Computed values

Crystal  Theory  Remark  Result
O diffusion along the Σ11 (332)[1-10] symmetric tilt grain boundary in bcc Mo  PBEsol  the same calculation in r2SCAN missed its lab check  migration activation energy E_m of the O interstitial along [1-10] 2.03 eV; migration activation energy E_m of the O interstitial along [11-3] 1.30 eV
O diffusion along the Σ5 (310)[001] symmetric tilt grain boundary in fcc Ir  RPBE  the same calculation in r2SCAN missed its lab check  migration activation energy E_m of the O interstitial along [001] 1.35 eV; migration activation energy E_m of the O interstitial along [1-30] 0.93 eV